Calculated properties

missing arsenic atom near the interface of Al0.25Ga0.75As coherently grown on GaAs(001), 9.2 Å from the interface 1 plane, in GaAs, coordinated to 4 Ga by hybrid DFT (HSE06) (remark: one site in one model; a metastable level; this method missed its lab check) -> defect transition level above the valence band of GaAs for charge +3 → +2, without lattice relaxation after the transition 0.42 eV, lattice relaxation energy following the vertical +3 → +2 transition 0.33 eV, ΔQ (+3/+2) 5.3 amu^½ Å
near-interface Ga vacancy, HfO2 on (110) GaAs, GaAs side of interface 2, 5.0 Å in, lower GaAs (110) face against HfO2, 4 As first neighbours by hybrid DFT (HSE06) (remark: one site in one model; one charge is only metastable; the defect moves or rebonds away from this site; this method missed its lab check; includes rebonding) -> defect transition level above the valence band of GaAs for charge +2 → +1, without lattice relaxation after the transition 0.37 eV, lattice relaxation energy following the vertical +2 → +1 transition 0.78 eV, ΔQ (+2/+1) 7.6 amu^½ Å